[r2SCAN+SOC] FrLiTe (francium lithium telluride) (P4/nmm): spin-orbit-induced spin splitting in the valence band = 0.00 meV, valence-band spin-splitting strength α_v = 0.00 eV Å, spin splitting Δ_CB = 0.00 meV, spin-splitting strength α in the conduction band = 0.00 eV Å
[r2SCAN meta-GGA] intermetallic Sr₂MgPt₂ (Immm): worst-axis resistivity scaling figure of merit ρ_0 × λ = 24.9 ×10⁻¹⁶ Ω m²
[r2SCAN meta-GGA] intermetallic K₂Mg₅In₃ (I4/mmm): formation energy from the elements = -0.1 eV per atom
[r2SCAN meta-GGA] intermetallic Ta₆NbRh (Amm2): G = 79.1 GPa, Young modulus = 211 GPa, transverse contraction ratio = 0.34, mass density = 15.3 g/cm^3, bulk modulus B = 213 GPa, A^U = 0.02